First-principles data

According to r2SCAN with HSE06's shift, amorphous La2O3-HfO2-ZrO2 (molar ratio 37.9:37.2:24.8) (remark: a learned potential made the glass) has a computed Tauc band gap of 5.248 eV and an index of refraction at 633 nm of 2.073.
At the r2SCAN with HSE06's shift level, amorphous GeO2-TiO2 (molar ratio 68:32) (remark: a learned potential made the glass) shows a computed Tauc band gap of 4.705 eV and an index of refraction at 633 nm of 1.830.
At the r2SCAN with HSE06's shift level, amorphous HfO2-Ta2O5 (molar ratio 84.4:15.6) (remark: a learned potential made the glass) shows a computed Tauc band gap of 4.828 eV and an index of refraction at 633 nm of 2.144.
According to r2SCAN with HSE06's shift, amorphous Al29Hf27Sr27Si17 oxynitride with 19% N (remark: a learned potential made the glass) has a computed Tauc band gap of 4.302 eV and an index of refraction at 633 nm of 1.872.